IrCu (Pm-3m); r²SCAN; density of states within about 0.2 eV of the Fermi energy 1.713 states/eV per atom; Fermi velocity averaged over the Fermi surface 3.224 10⁵ m/s
Ga3CuAs2Se2 (P-4m2), at 1.5 GPa; HSE06; theoretical band-gap energy 1.05 eV
Zn5SeTe4 (I-4); r²SCAN; ΔEf -0.61 eV atom⁻¹
NiTa (P4/mmm); r²SCAN (remark: without LO-TO splitting); highest Γ-point phonon frequency 226 cm⁻¹
NbLiO2 (P6_3/mmc), -3% uniaxial strain along [11-20], other dimensions held; r²SCANh; theoretical lowest direct band-gap energy E_dir 2.264 eV
InHf2C (R3m); r²SCAN; density of states within about 0.2 eV of the Fermi energy 0.228 states/eV per atom; Fermi velocity averaged over the Fermi surface 6.623 10⁵ m/s; Drude plasma energy ħω_p averaged over directions 3.986 eV; ħω_p,ab 4.779 eV; Drude plasma energy ħω_p along the c axis 1.407 eV; direction-averaged ρλ 23.15 10⁻¹⁶ Ω m²
Ru2LaSiAs (I4mm); LAK; V/N 18.7 Å³/atom
AlB3P2As2 (P3m1), -1% biaxial strain in the (0001) plane; r²SCAN (remark: without LO-TO splitting); highest Γ-point phonon frequency 742 cm⁻¹
MnVSe2 (P-4m2); rVV10; density of states within about 0.4 eV of the Fermi energy 0.469 states/eV per atom; maximum site-projected spin moment 2.062 μ_B
NiRh2MgC (P4/mmm), -2.4% biaxial strain in the (110) plane; HSE06; theoretical band-gap energy 0.00 eV
Al2In3Sb3As2 (R3m); r²SCAN; V/N 30.1 Å³/atom
CaP2N4 (Cc); r²SCAN+D4; hole conductivity effective mass (directional harmonic mean) 1.236 m0